## a-In-Ga-O (cation ratio In:Ga = 1:5), In atom (neighbours O at 2.08, 2.08, 2.09, 2.17 and 2.19 Å; nearest metal Ga at 3.23 Å; 5.86 Å from the defect) at an O vacancy holding one H (charge 0; as H on metal; the missing O was bonded to 1 In and 2 Ga; nearest metals Ga at 1.8 Å, In at 2.1 Å, Ga at 2.7 Å, Ga at 3.5 Å and Ga at 3.6 Å)
HSE06 on r2SCAN geometries results
remark: not checked against measurements; a learned potential made the glass; it may ionize in a larger cell; this method's Ga and In couplings were 30 to 70% too small in two measured radicals; the isotropic part lacks core polarization; this form is never the stable one in HSE06
isotropic part of the ¹¹⁵In hyperfine tensor: 173 MHz
principal ¹¹⁵In hyperfine coupling constant of least magnitude: 171 MHz
principal hyperfine parameter A_ii of ¹¹⁵In (second largest in magnitude): 171 MHz
¹¹⁵In hyperfine coupling tensor principal component (largest in magnitude): 176 MHz

## a-In-Ga-O (cation ratio In:Ga = 1:1), In atom (neighbours O at 2.13, 2.14, 2.14, 2.15, 2.21 and 2.42 Å; nearest metal Ga at 2.93 Å; 4.98 Å from the defect) at an O vacancy (charge +1; the missing O was bonded to 1 In and 2 Ga; nearest metals Ga at 1.7 Å, In at 1.9 Å, Ga at 2.5 Å, Ga at 3.3 Å and In at 3.4 Å)
HSE06 on r2SCAN geometries results
remark: not checked against measurements; a learned potential made the glass; this method's Ga and In couplings were 30 to 70% too small in two measured radicals; the isotropic part lacks core polarization; this form is never the stable one in HSE06
isotropic part of the ¹¹⁵In hyperfine tensor: 49.5 MHz
principal ¹¹⁵In hyperfine coupling constant of least magnitude: 47.6 MHz
principal hyperfine parameter A_ii of ¹¹⁵In (second largest in magnitude): 47.8 MHz
¹¹⁵In hyperfine coupling tensor principal component (largest in magnitude): 53.0 MHz

## low-density non-crystalline InGaZnO4 (mass density 5.24 g/cm³), In atom (neighbours O at 2.11, 2.11, 2.17, 2.19 and 2.34 Å; H at 2.38 Å; nearest metal Ga at 2.84 Å; 2.38 Å from the defect) at interstitial H (charge 0; as H on metal; nearest metals Zn at 1.8 Å, In at 2.4 Å, Zn at 2.6 Å, In at 2.7 Å and Zn at 2.8 Å)
r²SCAN results
remark: a learned potential made the glass; the structure isn't a minimum in HSE06; this method's Ga and In couplings were 30 to 70% too small in two measured radicals; the isotropic part lacks core polarization; this form is never the stable one in HSE06
isotropic part of the ¹¹⁵In hyperfine tensor: -22.5 MHz
principal ¹¹⁵In hyperfine coupling constant of least magnitude: -5.9 MHz
principal hyperfine parameter A_ii of ¹¹⁵In (second largest in magnitude): -30.1 MHz
¹¹⁵In hyperfine coupling tensor principal component (largest in magnitude): -31.4 MHz

## amorphous In-Ga-Zn-O (In:Ga:Zn = 5:1:6), In atom (neighbours O at 2.09, 2.14, 2.19, 2.22, 2.23 and 2.25 Å; nearest metal Zn at 3.00 Å; 5.55 Å from the defect) at an O vacancy (charge +1; the missing O was bonded to 2 In and 2 Zn; nearest metals Zn at 2.0 Å, In at 2.0 Å, In at 2.1 Å, Zn at 2.2 Å and Zn at 3.1 Å)
HSE06 on r2SCAN geometries results
remark: not checked against measurements; a learned potential made the glass; it may ionize in a larger cell; this method's Ga and In couplings were 30 to 70% too small in two measured radicals; the isotropic part lacks core polarization; this form is never the stable one in HSE06
isotropic part of the ¹¹⁵In hyperfine tensor: 51.3 MHz
principal ¹¹⁵In hyperfine coupling constant of least magnitude: 50.1 MHz
principal hyperfine parameter A_ii of ¹¹⁵In (second largest in magnitude): 50.2 MHz
¹¹⁵In hyperfine coupling tensor principal component (largest in magnitude): 53.7 MHz

## amorphous In-Ga-Zn-O (In:Ga:Zn = 2:3:1), In atom (neighbours O at 2.10, 2.12, 2.14, 2.17 and 2.23 Å; nearest metal Ga at 3.15 Å; 2.13 Å from the defect) at an O vacancy (charge +1; the missing O was bonded to 1 In and 2 Ga; nearest metals Ga at 1.7 Å, In at 2.1 Å, Ga at 2.3 Å, Ga at 3.2 Å and Ga at 3.7 Å)
HSE06 on r2SCAN geometries results
remark: not checked against measurements; a learned potential made the glass; this method's Ga and In couplings were 30 to 70% too small in two measured radicals; the isotropic part lacks core polarization; this form is never the stable one in HSE06
isotropic part of the ¹¹⁵In hyperfine tensor: 380 MHz
principal ¹¹⁵In hyperfine coupling constant of least magnitude: 355 MHz
principal hyperfine parameter A_ii of ¹¹⁵In (second largest in magnitude): 357 MHz
¹¹⁵In hyperfine coupling tensor principal component (largest in magnitude): 428 MHz

## amorphous In-Ga-Zn oxide (In:Ga:Zn = 4:2:3), In atom (neighbours O at 2.04, 2.08, 2.10, 2.11 and 2.25 Å; nearest metal Zn at 3.11 Å; 5.04 Å from the defect) at an O vacancy (charge +1; the missing O was bonded to 1 In, 1 Ga and 1 Zn; nearest metals Ga at 1.9 Å, Zn at 2.4 Å, In at 2.5 Å, Zn at 2.9 Å and In at 3.5 Å)
r²SCAN results
remark: not checked against measurements; a learned potential made the glass; it may ionize in a larger cell; this method's Ga and In couplings were 30 to 70% too small in two measured radicals; the isotropic part lacks core polarization; this form is never the stable one in HSE06
isotropic part of the ¹¹⁵In hyperfine tensor: 137 MHz
principal ¹¹⁵In hyperfine coupling constant of least magnitude: 134 MHz
principal hyperfine parameter A_ii of ¹¹⁵In (second largest in magnitude): 134 MHz
¹¹⁵In hyperfine coupling tensor principal component (largest in magnitude): 142 MHz

## a-In-Zn-O (cation ratio In:Zn = 1:1), In atom (neighbours O at 2.12, 2.12, 2.16, 2.17 and 2.19 Å; nearest metal Zn at 2.99 Å; 4.8 Å from the defect) at an O vacancy (charge +1; the missing O was bonded to 3 In and 1 Zn; nearest metals Zn at 1.8 Å, In at 2.1 Å, In at 2.1 Å, In at 2.9 Å and In at 3.1 Å)
HSE06 on r2SCAN geometries results
remark: not checked against measurements; a learned potential made the glass; it may ionize in a larger cell; this method's Ga and In couplings were 30 to 70% too small in two measured radicals; the isotropic part lacks core polarization; this form is never the stable one in HSE06
isotropic part of the ¹¹⁵In hyperfine tensor: 68.4 MHz
principal ¹¹⁵In hyperfine coupling constant of least magnitude: 67.2 MHz
principal hyperfine parameter A_ii of ¹¹⁵In (second largest in magnitude): 67.4 MHz
¹¹⁵In hyperfine coupling tensor principal component (largest in magnitude): 70.7 MHz

## a-In-Zn-O (cation ratio In:Zn = 1:2), In atom (neighbours O at 2.07, 2.08, 2.11, 2.16 and 2.16 Å; nearest metal Zn at 3.03 Å; 4.54 Å from the defect) at interstitial H (charge 0; as H on metal; nearest metals Zn at 1.7 Å, Zn at 1.8 Å, Zn at 2.9 Å, In at 3.1 Å and Zn at 3.2 Å)
r²SCAN results
remark: a learned potential made the glass; this method's Ga and In couplings were 30 to 70% too small in two measured radicals; the isotropic part lacks core polarization; this form is never the stable one in HSE06
isotropic part of the ¹¹⁵In hyperfine tensor: -45.1 MHz
principal ¹¹⁵In hyperfine coupling constant of least magnitude: -42.6 MHz
principal hyperfine parameter A_ii of ¹¹⁵In (second largest in magnitude): -45.0 MHz
¹¹⁵In hyperfine coupling tensor principal component (largest in magnitude): -47.7 MHz

## a-In-Ga-O (cation ratio In:Ga = 2:1), In atom (neighbours O at 2.06, 2.09, 2.13, 2.15 and 2.18 Å; nearest metal Ga at 2.88 Å; 4.7 Å from the defect) at an O vacancy holding one H (charge 0; as H on metal; the missing O was bonded to 2 In and 1 Ga; nearest metals In at 1.9 Å, In at 2.0 Å, Ga at 2.7 Å, In at 3.4 Å and In at 3.6 Å)
LAK on r2SCAN geometries results
remark: not checked against measurements; a learned potential made the glass; it may ionize in a larger cell; the isotropic part lacks core polarization; this form is never the stable one in HSE06
isotropic part of the ¹¹⁵In hyperfine tensor: 112 MHz
principal ¹¹⁵In hyperfine coupling constant of least magnitude: 111 MHz
principal hyperfine parameter A_ii of ¹¹⁵In (second largest in magnitude): 112 MHz
¹¹⁵In hyperfine coupling tensor principal component (largest in magnitude): 114 MHz

## amorphous In-Ga-Zn oxide (In:Ga:Zn = 2:1:2), In atom (neighbours O at 2.08, 2.11, 2.12 and 2.18 Å; H at 2.04 Å; nearest metal Zn at 2.97 Å; 2.04 Å from the defect) at interstitial H (charge 0; as H on metal; nearest metals Zn at 1.7 Å, In at 2.0 Å, Zn at 3.1 Å, In at 3.2 Å and Ga at 3.3 Å)
r²SCAN results
remark: a learned potential made the glass; the structure isn't a minimum in HSE06; this method's Ga and In couplings were 30 to 70% too small in two measured radicals; the isotropic part lacks core polarization; this form is never the stable one in HSE06
isotropic part of the ¹¹⁵In hyperfine tensor: -129 MHz
principal ¹¹⁵In hyperfine coupling constant of least magnitude: -96.0 MHz
principal hyperfine parameter A_ii of ¹¹⁵In (second largest in magnitude): -140 MHz
¹¹⁵In hyperfine coupling tensor principal component (largest in magnitude): -150 MHz

## amorphous In-Ga-Zn-O (In:Ga:Zn = 3:1:2), metal with the most spin at an O vacancy (charge +1)
HSE06 on r2SCAN geometries results
remark: not checked against measurements; a learned potential made the glass; this method's Ga and In couplings were 30 to 70% too small in two measured radicals; the isotropic part lacks core polarization; such forms are almost never the stable ones; most sites may ionize in a larger cell
isotropic ¹¹⁵In hyperfine coupling (mean over 10 sites where that is In): 3457 MHz
minimum ¹¹⁵In a_iso across the 10 sites where that metal is indium: 1761 MHz
¹¹⁵In contact hyperfine constant (max over sites where that atom is In, N = 10): 5913 MHz
scatter (1σ) of the isotropic ¹¹⁵In hyperfine coupling (over 10 sites where that is In): 1350 MHz

## amorphous In-Ga-Zn-O (In:Ga:Zn = 1:1:2), metal with the most spin at an O vacancy (charge +1)
r²SCAN results
remark: not checked against measurements; a learned potential made the glass; this method's Ga and In couplings were 30 to 70% too small in two measured radicals; the isotropic part lacks core polarization; such forms are almost never the stable ones; some sites may ionize in a larger cell
isotropic ¹¹⁵In hyperfine coupling (mean over 15 sites where that is In): 3074 MHz
minimum ¹¹⁵In a_iso across the 15 sites where that metal is indium: 1260 MHz
¹¹⁵In contact hyperfine constant (max over sites where that atom is In, N = 15): 5084 MHz
scatter (1σ) of the isotropic ¹¹⁵In hyperfine coupling (over 15 sites where that is In): 1194 MHz
isotropic ¹¹⁵In hyperfine coupling (mean over the 9 sites where it's bonded to 4 O): 3195 MHz
isotropic ¹¹⁵In hyperfine coupling (mean over the 3 sites where it's bonded to 5 O): 1748 MHz

## a-In-Ga-O (cation ratio In:Ga = 1:2), In atom (neighbours O at 2.12, 2.13, 2.18, 2.21, 2.29 and 2.39 Å; nearest metal Ga at 3.25 Å; 4.34 Å from the defect) at interstitial H (charge 0; as H on metal; nearest metals Ga at 2.1 Å, Ga at 2.5 Å, In at 2.5 Å, Ga at 2.6 Å and Ga at 3.1 Å)
LAK on r2SCAN geometries results
remark: a learned potential made the glass; the isotropic part lacks core polarization; this form is never the stable one in HSE06
isotropic part of the ¹¹⁵In hyperfine tensor: 29.3 MHz
principal ¹¹⁵In hyperfine coupling constant of least magnitude: 26.4 MHz
principal hyperfine parameter A_ii of ¹¹⁵In (second largest in magnitude): 26.9 MHz
¹¹⁵In hyperfine coupling tensor principal component (largest in magnitude): 34.6 MHz

## amorphous In-Ga-Zn oxide (In:Ga:Zn = 1:4:1), In atom (neighbours O at 2.14, 2.15, 2.16, 2.22 and 2.23 Å; nearest metal Ga at 3.00 Å; 4.3 Å from the defect) at an O vacancy (charge +1; the missing O was bonded to 1 In and 2 Ga; nearest metals In at 1.2 Å, Ga at 2.6 Å, Ga at 3.1 Å, Ga at 3.3 Å and Zn at 3.4 Å)
HSE06 on r2SCAN geometries results
remark: not checked against measurements; a learned potential made the glass; this method's Ga and In couplings were 30 to 70% too small in two measured radicals; the isotropic part lacks core polarization; this form is never the stable one in HSE06
isotropic part of the ¹¹⁵In hyperfine tensor: 61.1 MHz
principal ¹¹⁵In hyperfine coupling constant of least magnitude: 60.5 MHz
principal hyperfine parameter A_ii of ¹¹⁵In (second largest in magnitude): 61.0 MHz
¹¹⁵In hyperfine coupling tensor principal component (largest in magnitude): 61.8 MHz

## amorphous In-Ga-Zn-O (In:Ga:Zn = 2:1:3), In atom (neighbours O at 2.08, 2.10, 2.14, 2.19 and 2.20 Å; nearest metal In at 3.13 Å; 2.27 Å from the defect) at an O vacancy (charge +1; the missing O was bonded to 2 In and 1 Zn; nearest metals In at 2.1 Å, In at 2.3 Å, Zn at 2.3 Å, In at 3.0 Å and In at 3.2 Å)
HSE06 on r2SCAN geometries results
remark: not checked against measurements; a learned potential made the glass; this method's Ga and In couplings were 30 to 70% too small in two measured radicals; the isotropic part lacks core polarization; this form is never the stable one in HSE06
isotropic part of the ¹¹⁵In hyperfine tensor: 74.9 MHz
principal ¹¹⁵In hyperfine coupling constant of least magnitude: 65.8 MHz
principal hyperfine parameter A_ii of ¹¹⁵In (second largest in magnitude): 67.1 MHz
¹¹⁵In hyperfine coupling tensor principal component (largest in magnitude): 91.9 MHz

## amorphous In-Ga-Zn-O (In:Ga:Zn = 3:1:1), In atom (neighbours O at 1.97, 2.04, 2.09 and 2.10 Å; nearest metal In at 3.06 Å; 2.56 Å from the defect) at an O vacancy (charge +1; the missing O was bonded to 4 In; nearest metals In at 2.1 Å, In at 2.2 Å, In at 2.6 Å, In at 2.6 Å and In at 3.7 Å)
r²SCAN results
remark: not checked against measurements; a learned potential made the glass; it may ionize in a larger cell; this method's Ga and In couplings were 30 to 70% too small in two measured radicals; the isotropic part lacks core polarization; this form is never the stable one in HSE06
isotropic part of the ¹¹⁵In hyperfine tensor: 126 MHz
principal ¹¹⁵In hyperfine coupling constant of least magnitude: 125 MHz
principal hyperfine parameter A_ii of ¹¹⁵In (second largest in magnitude): 125 MHz
¹¹⁵In hyperfine coupling tensor principal component (largest in magnitude): 128 MHz

## a-In-Zn-O (cation ratio In:Zn = 2:1), In atom (neighbours O at 2.05, 2.13, 2.18, 2.19 and 2.19 Å; nearest metal In at 3.03 Å; 2.13 Å from the defect) at an O vacancy (charge +1; the missing O was bonded to 3 In; nearest metals In at 2.0 Å, In at 2.1 Å, In at 2.9 Å, In at 3.2 Å and In at 3.7 Å)
LAK on r2SCAN geometries results
remark: not checked against measurements; a learned potential made the glass; it may ionize in a larger cell; the isotropic part lacks core polarization; this form is never the stable one in HSE06
isotropic part of the ¹¹⁵In hyperfine tensor: 312 MHz
principal ¹¹⁵In hyperfine coupling constant of least magnitude: 305 MHz
principal hyperfine parameter A_ii of ¹¹⁵In (second largest in magnitude): 306 MHz
¹¹⁵In hyperfine coupling tensor principal component (largest in magnitude): 325 MHz

## amorphous In-Ga-Zn oxide (In:Ga:Zn = 2:1:1), In atom (neighbours O at 2.14, 2.15, 2.17, 2.17 and 2.45 Å; nearest metal Ga at 3.16 Å; 2.24 Å from the defect) at an O vacancy (charge +1; the missing O was bonded to 3 In and 1 Zn; nearest metals In at 2.1 Å, Zn at 2.2 Å, In at 2.2 Å, In at 2.6 Å and Ga at 3.3 Å)
r²SCAN results
remark: not checked against measurements; a learned potential made the glass; it may ionize in a larger cell; this method's Ga and In couplings were 30 to 70% too small in two measured radicals; the isotropic part lacks core polarization; this form is never the stable one in HSE06
isotropic part of the ¹¹⁵In hyperfine tensor: 1348 MHz
principal ¹¹⁵In hyperfine coupling constant of least magnitude: 1322 MHz
principal hyperfine parameter A_ii of ¹¹⁵In (second largest in magnitude): 1324 MHz
¹¹⁵In hyperfine coupling tensor principal component (largest in magnitude): 1398 MHz

## amorphous In-Zn oxide (In:Zn = 1:3), In atom (neighbours O at 2.10, 2.15, 2.15, 2.16 and 2.22 Å; nearest metal Zn at 2.99 Å; 4.89 Å from the defect) at an O vacancy (charge +1; the missing O was bonded to 1 In and 3 Zn; nearest metals Zn at 2.0 Å, Zn at 2.2 Å, In at 2.4 Å, Zn at 2.8 Å and Zn at 3.4 Å)
HSE06 on r2SCAN geometries results
remark: not checked against measurements; a learned potential made the glass; it may ionize in a larger cell; this method's Ga and In couplings were 30 to 70% too small in two measured radicals; the isotropic part lacks core polarization; this form is never the stable one in HSE06
isotropic part of the ¹¹⁵In hyperfine tensor: 66.9 MHz
principal ¹¹⁵In hyperfine coupling constant of least magnitude: 66.5 MHz
principal hyperfine parameter A_ii of ¹¹⁵In (second largest in magnitude): 66.8 MHz
¹¹⁵In hyperfine coupling tensor principal component (largest in magnitude): 67.3 MHz

## amorphous In-Ga-Zn-O (In:Ga:Zn = 4:1:1), In atom (neighbours O at 2.16, 2.18, 2.25, 2.26 and 2.29 Å; nearest metal Ga at 3.03 Å; 1.85 Å from the defect) with the most spin in its sphere at an O vacancy (charge +1; the missing O was bonded to 2 In and 1 Ga; nearest metals In at 1.9 Å, In at 2.0 Å, Ga at 2.8 Å, In at 3.2 Å and In at 4.0 Å)
r²SCAN results
remark: not checked against measurements; a learned potential made the glass; it may ionize in a larger cell; this method's Ga and In couplings were 30 to 70% too small in two measured radicals; the isotropic part lacks core polarization; this form is never the stable one in HSE06
isotropic part of the ¹¹⁵In hyperfine tensor: 2302 MHz
principal ¹¹⁵In hyperfine coupling constant of least magnitude: 2249 MHz
principal hyperfine parameter A_ii of ¹¹⁵In (second largest in magnitude): 2256 MHz
¹¹⁵In hyperfine coupling tensor principal component (largest in magnitude): 2402 MHz

## a-In-Zn-O (cation ratio In:Zn = 5:1), In atom (neighbours O at 2.09, 2.11, 2.15, 2.15 and 2.31 Å; nearest metal In at 3.09 Å; 2.41 Å from the defect) at an O vacancy (charge +1; the missing O was bonded to 3 In; nearest metals In at 2.3 Å, In at 2.4 Å, In at 2.8 Å, In at 3.0 Å and In at 3.2 Å)
HSE06 on r2SCAN geometries results
remark: not checked against measurements; a learned potential made the glass; it may ionize in a larger cell; this method's Ga and In couplings were 30 to 70% too small in two measured radicals; the isotropic part lacks core polarization; this form is never the stable one in HSE06
isotropic part of the ¹¹⁵In hyperfine tensor: 253 MHz
principal ¹¹⁵In hyperfine coupling constant of least magnitude: 241 MHz
principal hyperfine parameter A_ii of ¹¹⁵In (second largest in magnitude): 243 MHz
¹¹⁵In hyperfine coupling tensor principal component (largest in magnitude): 274 MHz

## amorphous In-Ga-Zn oxide (In:Ga:Zn = 10:1:1), In atom (neighbours O at 2.08, 2.09, 2.14, 2.26 and 2.28 Å; nearest metal In at 3.20 Å; 2.19 Å from the defect) at an O vacancy (charge +1; the missing O was bonded to 4 In; nearest metals In at 2.2 Å, In at 2.2 Å, In at 2.3 Å, In at 2.3 Å and In at 3.4 Å)
LAK on r2SCAN geometries results
remark: not checked against measurements; a learned potential made the glass; it may ionize in a larger cell; the isotropic part lacks core polarization; this form is never the stable one in HSE06
isotropic part of the ¹¹⁵In hyperfine tensor: 354 MHz
principal ¹¹⁵In hyperfine coupling constant of least magnitude: 334 MHz
principal hyperfine parameter A_ii of ¹¹⁵In (second largest in magnitude): 335 MHz
¹¹⁵In hyperfine coupling tensor principal component (largest in magnitude): 394 MHz

## amorphous In-Ga-Zn-O (In:Ga:Zn = 3:2:1), In atom (neighbours O at 2.06, 2.10, 2.11, 2.14 and 2.24 Å; nearest metal Ga at 2.98 Å; 6.04 Å from the defect) at an O vacancy holding one H (charge 0; as H on metal; the missing O was bonded to 2 In, 1 Ga and 1 Zn; nearest metals Ga at 1.9 Å, In at 2.4 Å, Zn at 2.5 Å, In at 2.6 Å and In at 3.6 Å)
r²SCAN results
remark: not checked against measurements; a learned potential made the glass; it may ionize in a larger cell; this method's Ga and In couplings were 30 to 70% too small in two measured radicals; the isotropic part lacks core polarization; this form is never the stable one in HSE06
isotropic part of the ¹¹⁵In hyperfine tensor: 51.1 MHz
principal ¹¹⁵In hyperfine coupling constant of least magnitude: 50.3 MHz
principal hyperfine parameter A_ii of ¹¹⁵In (second largest in magnitude): 50.3 MHz
¹¹⁵In hyperfine coupling tensor principal component (largest in magnitude): 52.6 MHz